Simulation summary

DFT-r2SCAN predicts that substitutional Cd on the Si site (Cd_Si) in silicon carbodiimide nitride in Aea2, orthorhombic (remark: this charge state isn't settled) has a Bader charge of the Cd atom in charge state +2 of 1.16 e, a Bader charge of the Cd atom in charge state -2 of 1.17 e and a Bader charge of the Cd atom in charge state -4 of 1.16 e. DFT-r2SCAN predicts that Cd on Ga's site in Ga3AlP4 in P-43m (an ordered alloy) has a Bader charge of the Cd atom in charge state 0 of 0.59 e and a Bader charge of the Cd atom in charge state -1 of 0.58 e.